ordered W₀.₄Mo₀.₆SSe [#8], sheet, 1 layer | r²SCAN+rVV10 (remark: doubtful) | EA: 4.13 eV
IrCu3 [R-3m], (11-20) surface, 5.2 Å film | MACE-MPA-0 (machine-learned potential) | surface energy per unit area: 1.82 J m-2
BaCu₃O₄ [#223] | DFT-r2SCAN | formation enthalpy: -1.07 eV atom⁻¹
Al₂BAs₃ [#44], Se at the As position (Se_As) (next to 2 Al and 2 B), 1 in 27 | DFT (LDA) (remark: doubtful: the moment doesn't fit the electron count, so bands are partly filled on this k-mesh) | total magnetization of the cell: 0.697 μB | largest single-site spin moment (m_max): 0.408 μB
ScCr2Pd9 [P4/mmm], neutral Pd vacancy (site 1 of 4), 48-atom cell | DFT-r2SCAN (remark: not the ground state) | avg. 1NN radial relaxation around the defect (+ outward, − inward): -0.045 angstrom | max. displacement of host atoms: 0.067 angstrom
NaAgTa₂N₄ [#82] | PET-OMAD-S (machine-learned potential) | volume per atom: 14.8 Å3/atom
CaPb₄Te₄Se [#87] | PET-OMat-S (machine-learned potential) | C44: 11.31 GPa | largest normal-mode wavenumber at the simulation cell's Brillouin-zone center: 164.2 cm^-1 | mixing enthalpy with respect to I4/m CaPb₄Te₅ and I4/m CaPb₄Se₅: 8.332 meV per atom | Poisson's ratio from the Hill-averaged bulk and shear moduli: 0.277 | speed of sound (longitudinal, polycrystalline): 3.009 km s⁻¹ | S-wave velocity of the polycrystalline material: 1.673 km s⁻¹
Cu₂SnCl₆ [#146] | SevenNet-l3i5+D3(BJ) (machine-learned potential) | volume per atom: 23.3 Å3/atom
MgPb₃Sn₂Te₆ [#2], neutral antisite Sn on the Te sublattice (Sn_Te) (next to 2 Mg, 3 Pb and 1 Sn), 36-atom cell, from the pure elements | DFT-PBEsol | defect formation energy: 1.97 eV
CsCuBr₃(100) surface [#139], 7.3 Å film | DFT (LDA) | calculated Eg (direct): 0.588 eV
Mg₅Y₃ [#65], Li at the Mg position (Li_Mg) (site 3 of 3), 1 in 20 | DFT-r2SCAN | substitution energy: 0.43 eV
Ta2Mo [I4/mmm], (110) surface, 4.5 Å film | PBEsol+DMFT | maximum dynamically screened moment of a d shell in the paramagnetic state: 0.084 μB | maximum equal-time d-shell moment: 1.739 μB | quasiparticle mass enhancement: 1.028
tetragonal PbTiO₃, Sc at the Pb position (Sc_Pb), 1 in 8 | AM05 | calculated largest energy gap near the Fermi level: 2.046 eV | calculated HOMO-LUMO energy gap ΔEHL: 0.000 eV
Mo₃IrPtAl₃ [#146], neutral antisite Ir on the Pt sublattice (Ir_Pt), 32-atom cell | DFT-PBEsol | DOS within ~0.4 eV of EF: 0.806 states/eV per atom
In2Te [C2/m], (010) surface, 10.9 Å film | DFT-r2SCAN (remark: doubtful: it includes the strain energy of another functional's geometry) | surface energy per unit area: 0.29 J m-2
Sb4As2Te3S [Cm] | rev-vdW-DF2 | formation enthalpy: -0.08 eV atom⁻¹